Calculated properties

Calculations on N2TiV3 (space group Imma, #74) with vdW-DF-cx (remark: doubtful: it includes the strain energy of another functional's geometry) yield a formation energy of -1.29 eV per atom. With PBEsol+D3(BJ), we obtain for Ge substituting for Al in SrAl2Se4 (space group Cccm) (1 in 16) (remark: doubtful: it includes the strain energy of another functional's geometry) an energy of substitution of 2.30 eV. Calculations on Ag9AuSn4 (space group P1, #1) (far pair) with hybrid DFT (HSE06) (remark: doubtful: it includes the strain energy of another functional's geometry) yield a pair association energy (negative favors association) of 0.000 eV. Calculations on Ca_i (q = 0) in As3Ca2Rh4Ti (space group P-4m2, #115) (30-atom cell, from the pure elements) with BEEF-vdW (remark: doubtful: it includes the strain energy of another functional's geometry) yield a defect formation enthalpy ΔHf of 3.49 eV.